First-principles data

β-rhenium tetrachloride [P2/c, monoclinic] | r2SCAN+rVV10 and HSE06 | highest polar longitudinal optical phonon frequency: 395 1/cm
CoCl$_2$·2H$_2$O [C2/m, monoclinic] | r2SCAN+U+rVV10 and HSE06 (remark: has imaginary modes) | highest polar longitudinal optical phonon frequency: 3650 1/cm